First-principles data

- Ba6IrAu3 in P21/c, 193Ir Mössbauer spectrum: DFT-r2SCAN isomer shift against Ir metal (Ir) 3.24 mm/s
- Ni2Ir in C2/m, 193Ir Mössbauer spectrum: DFT-r2SCAN isomer shift against Ir metal (Ir) 0.73 mm/s
- TaRhIr in P63/mmc, 193Ir Mössbauer spectrum: DFT-r2SCAN isomer shift against Ir metal (Ir) 0.48 mm/s
- VRuIrAl in F-43m, 193Ir Mössbauer spectrum: DFT-r2SCAN isomer shift against Ir metal (Ir) 0.46 mm/s, quadrupole splitting (Ir) 0.00 mm/s
- Y8Ir in P-62m, 193Ir Mössbauer spectrum: DFT-r2SCAN isomer shift against Ir metal (Ir) 2.43 mm/s
- La3Ir2Ga3 in C2/m, 193Ir Mössbauer spectrum: DFT-r2SCAN isomer shift against Ir metal (Ir) 1.17 mm/s
- IrF4 in Cmce, 193Ir Mössbauer spectrum: r²SCAN+rVV10 isomer shift against Ir metal (Ir) -2.03 mm/s
- V3Rh2Ir in Cmmm, 193Ir Mössbauer spectrum: DFT-r2SCAN isomer shift against Ir metal (Ir) 1.49 mm/s
- IrPdIn2 in Fm-3m, 193Ir Mössbauer spectrum: DFT-r2SCAN isomer shift against Ir metal (Ir) -0.77 mm/s, quadrupole splitting (Ir) 0.00 mm/s
- Zr6IrGe2 in P-62m, 193Ir Mössbauer spectrum: DFT-r2SCAN isomer shift against Ir metal (Ir) 2.82 mm/s
- Sr2IrN in I-42d, 193Ir Mössbauer spectrum: r²SCAN+rVV10 isomer shift against Ir metal (Ir) 1.86 mm/s
- La2IrPt3As4 in P-4m2, 193Ir Mössbauer spectrum: DFT-r2SCAN isomer shift against Ir metal (Ir) -1.10 mm/s
- Ca2Ir2Ga3 in C2/m, 193Ir Mössbauer spectrum: DFT-r2SCAN isomer shift against Ir metal (Ir) 0.45 mm/s
- WIr2Zn2 in Cmmm, 193Ir Mössbauer spectrum: DFT-r2SCAN isomer shift against Ir metal (Ir) 0.34 mm/s
- ScIrB4 in Pbam, 193Ir Mössbauer spectrum: DFT-r2SCAN isomer shift against Ir metal (Ir) 0.02 mm/s
- InIrF6 in C2/m, 193Ir Mössbauer spectrum: r²SCAN+rVV10 isomer shift against Ir metal (Ir) -3.07 mm/s